At the r2SCAN meta-GGA level, PtGa3 (Cmcm, #63) shows a CIELAB lightness of 82, a colour parameter a* of 1, a color parameter b* of -2 and a metric chroma C*ab of 2. According to r2SCAN meta-GGA, Ca3Ag2Ge (P-3m1, #164) has a CIELAB lightness of 78, a colour parameter a* of 2, a color parameter b* of 6 and a metric chroma C*ab of 6. At the r2SCAN meta-GGA level, Lu3Ru2Pd (P4/mmm, #123) shows a CIELAB lightness of 75, a colour parameter a* of 5, a color parameter b* of 11 and a metric chroma C*ab of 12. At the r²SCAN+rVV10 level, Au2TeSe (Cm, #8) shows a CIELAB lightness of 76, a colour parameter a* of 0.00, a color parameter b* of 2 and a metric chroma C*ab of 2. At the r2SCAN meta-GGA level, Mg2NiGe (P63/mmc) shows a CIELAB lightness of 77, a colour parameter a* of 2, a color parameter b* of 0.00 and a metric chroma C*ab of 2. At the r2SCAN meta-GGA level, Mg6IrAg5 (Immm, #71) shows a CIELAB lightness of 86, a colour parameter a* of 2, a color parameter b* of -4 and a metric chroma C*ab of 4. At the r2SCAN meta-GGA level, La3Ru2 (R-3c, #167) shows a CIELAB lightness of 78, a colour parameter a* of -1, a color parameter b* of -1 and a metric chroma C*ab of 1. According to r²SCAN+rVV10, Sb (Pmma, #51) has a CIELAB lightness of 94, a colour parameter a* of 0.00, a color parameter b* of -1 and a metric chroma C*ab of 1.